Calculated properties

Cs3As in Fm-3m by DFT-r2SCAN → formation energy -0.39 eV atom⁻¹
Zr<sub>3</sub>N<sub>2</sub> in R-3m, No. 166 by DFT-r2SCAN → formation energy -1.60 eV atom⁻¹
TaRu<sub>2</sub>Al<sub>3</sub> in P4mm, No. 99 by MACE-MPA-0 (machine-learned potential) → formation energy -0.57 eV atom⁻¹
TiSi<sub>5</sub>C<sub>6</sub> in P3m1, No. 156 by MS-PBEl → formation energy -0.20 eV atom⁻¹
LaZr<sub>2</sub>CoIr in Cmcm, No. 63 by DFT-r2SCAN → formation energy -0.48 eV atom⁻¹
La<sub>3</sub>Cd<sub>2</sub>Sn<sub>2</sub> in Immm, No. 71 by MACE-MPA-0 (machine-learned potential) → formation energy -0.58 eV atom⁻¹
Cd<sub>3</sub>Zn<sub>3</sub>Te<sub>5</sub>Se in Cm, No. 8 by rVV10 → formation energy -0.32 eV atom⁻¹
Y<sub>2</sub>Sc<sub>2</sub>As<sub>3</sub>S in Cmmm, No. 65 by WC (remark: doubtful: it includes the strain energy of another functional's geometry) → formation energy -1.63 eV atom⁻¹
TaZrN<sub>2</sub> in Pmc2<sub>1</sub>, No. 26 by PET-OMAD-S (machine-learned potential) → formation energy -1.19 eV atom⁻¹
ordered Cd<sub>0.5</sub>Zn<sub>0.5</sub>SiSbP in C2, No. 5 by DFT-HSE06 → formation energy -0.10 eV atom⁻¹
MgYScIn in F-43m, No. 216 by DFT-HSE06 → formation energy -0.38 eV atom⁻¹
Hf<sub>5</sub>Pd in P4/mmm, No. 123 by vdW-DF3-opt1 → formation energy -0.23 eV atom⁻¹
ordered Nb<sub>0.5</sub>Ta<sub>0.5</sub>W<sub>0.5</sub>Mo<sub>0.5</sub> in Pmmm, No. 47 by DFT-r2SCAN → formation energy -0.11 eV atom⁻¹
TiRuCN in Pmm2 by DFT-PBEsol → formation energy -0.27 eV atom⁻¹
ZrTiHfN<sub>3</sub> in Imm2, No. 44 by DFT (LDA) (remark: doubtful: it includes the strain energy of another functional's geometry) → formation energy -2.15 eV atom⁻¹
FeC<sub>2</sub>N<sub>2</sub>SeS in Cm, No. 8 by OFR2 (remark: not the ground state; doubtful: it includes the strain energy of another functional's geometry) → formation energy 0.21 eV atom⁻¹
MnPd2Ga in Fm-3m by DFT-PBEsol → formation energy -0.43 eV atom⁻¹ [measured: formation enthalpy = -218 kJ/mol (L21)]
NaBiHf<sub>2</sub>O<sub>6</sub> in R3, No. 146 by MACE-MPA-0 (machine-learned potential) → formation energy -2.85 eV atom⁻¹
InAl<sub>3</sub>BAs<sub>5</sub> in R3m, No. 160 by DFT-r2SCAN → formation energy -0.30 eV atom⁻¹
Ag<sub>2</sub>Cu<sub>2</sub>TiS<sub>4</sub> in I-42m, No. 121 by DFT-HSE06 → formation energy -0.70 eV atom⁻¹
Cu<sub>2</sub>HgSiSTe<sub>2</sub>Se in Cm, No. 8 by MS-PBEl (remark: doubtful: it includes the strain energy of another functional's geometry) → formation energy -0.17 eV atom⁻¹
ordered In<sub>0.75</sub>Al<sub>0.25</sub>P<sub>0.75</sub>As<sub>0.25</sub> in Cm, No. 8 by DFT (LDA) (remark: doubtful: it includes the strain energy of another functional's geometry) → formation energy -0.28 eV atom⁻¹
Hf2Pt2Se7Te in P3m1 by rVV10 → formation energy -0.79 eV atom⁻¹
Ca<sub>2</sub>HgCuP<sub>2</sub> in P-6m2, No. 187 by DFT (LDA) → formation energy -0.72 eV atom⁻¹
ordered In<sub>0.5</sub>Ga<sub>0.5</sub>P<sub>0.5</sub>Sb<sub>0.5</sub> in R3m, No. 160 by DFT-PBEsol → formation energy -0.10 eV atom⁻¹
Ta<sub>5</sub>VSn<sub>6</sub> in C2/m, No. 12 by WC (remark: doubtful: it includes the strain energy of another functional's geometry) → formation energy 0.06 eV atom⁻¹
Ca<sub>3</sub>Hf<sub>2</sub>ZrSb<sub>6</sub> in Cm, No. 8 by DFT-r2SCAN → formation energy -0.88 eV atom⁻¹
HfV2Al4 in I4/mmm by PET-OMAD-S (machine-learned potential) → formation energy -0.32 eV atom⁻¹
NaAgS in P63/mmc by r2SCAN+D3(BJ) (remark: doubtful: it includes the strain energy of another functional's geometry) → formation energy -0.73 eV atom⁻¹
Ti<sub>6</sub>GaN in R-3, No. 148 by DFT-r2SCAN → formation energy -0.68 eV atom⁻¹
ordered In<sub>0.6</sub>Al<sub>0.4</sub>As in R3m, No. 160 by DFT-r2SCAN → formation energy -0.46 eV atom⁻¹
Zr3Pd4Sb4 in I-42m by MS1 → formation energy -0.89 eV atom⁻¹